Simulation summary

Neutral In_i in Ca2RhIn3 [#194] (36-site supercell) was studied in HSE06, where its mean density of states in a window of roughly ±0.4 eV centred on EF equals 0.343 states/eV per atom.
A neutral Ni-on-As antisite (5-fold site) in Y2Ni4CuAs3 [P-4m2] (30-atom cell) was studied in PBEsol (remark: doubtful: the average over energy may be far from the value at the Fermi level itself, and can even change the other way), where its mean density of states in a window of roughly ±0.4 eV centred on EF equals 0.641 states/eV per atom.
Within HSE06, FeMnPtPd2Ni3 [#6] (remark: doubtful: the cell isn't fully relaxed) is found to have a mean density of states in a window of roughly ±0.4 eV centred on EF of 0.381 states/eV per atom, a near-EF spin polarization of -35.69 % and a largest on-site spin moment of 4.263 Bohr magnetons.
Within PBEsol, Sc4SeS3 [#65] is found to have a mean density of states in a window of roughly ±0.4 eV centred on EF of 0.481 states/eV per atom.
Nb_Ta in TaNi9Sb2 [#123] (substituted fraction x = 1/4) was studied in r2SCAN+SOC, where its mean density of states in a window of roughly ±0.4 eV centred on EF equals 0.646 states/eV per atom.
HfPt6Al [#123] was studied in PBEsol, where its mean density of states in a window of roughly ±0.4 eV centred on EF equals 0.470 states/eV per atom.
Within r2SCAN+SOC, Ta5NbRh2 [#115] is found to have a mean density of states in a window of roughly ±0.4 eV centred on EF of 0.637 states/eV per atom.
Within WC, Ta substituting for Y in AlB2-type YB2 [P6/mmm] (1 in 8) is found to have a mean density of states in a window of roughly ±0.4 eV centred on EF of 0.279 states/eV per atom.